Calculated properties

Task: estimate the DFT-HSE06 result for HfNbSi in Ima2.
Answer: density of states within about 0.2 eV of the Fermi energy 0.475 states/eV per atom

Q: What does AM05 give for Ta2CrIr in P4/mmm (biaxially strained by -3.6% in the (001) plane, cell otherwise fixed)?
A: The density of states within about 0.2 eV of the Fermi energy is 0.592 states/eV per atom and the average Fermi velocity is 4.042 10⁵ m/s.

Q: What does LDA+SOC give for Sc2HfTe4 in Cmmm?
A: The density of states within about 0.2 eV of the Fermi energy is 0.631 states/eV per atom.

Task: estimate the vdW-DF-C09 result for L12 Pt3Sn.
Answer: density of states within about 0.2 eV of the Fermi energy 0.312 states/eV per atom and average Fermi velocity 3.036 10⁵ m/s

Task: estimate the rev-vdW-DF2 result for TiRu5 in P-62m.
Answer: density of states within about 0.2 eV of the Fermi energy 1.232 states/eV per atom

Q: What does rev-vdW-DF2 give for Pd2Si3 in P63/mmc (+2.4% uniaxial strain along [0001], other dimensions held)?
A: The density of states within about 0.2 eV of the Fermi energy is 0.317 states/eV per atom, the strain energy is 6.741 meV atom⁻¹ and the σ (uniaxial, tension positive) is 5.286 GPa.

Task: estimate the DFT-PBEsol result for Y4FeRuNi2 in I4/mmm (biaxially strained by -2.25% in the (110) plane).
Answer: density of states within about 0.2 eV of the Fermi energy 0.477 states/eV per atom, strain energy 12.20 meV atom⁻¹ and mean biaxial stress (tension positive) -4.877 GPa

Task: estimate the DFT (LDA) result for RuCuTi2 in Fm-3m.
Answer: density of states within about 0.2 eV of the Fermi energy 0.792 states/eV per atom, average Fermi velocity 3.261 10⁵ m/s, isotropic shear modulus μ (Hill approximation) 41.02 GPa, Hill Young's modulus EH 115.2 GPa, C11 219.5 GPa and C12 191.7 GPa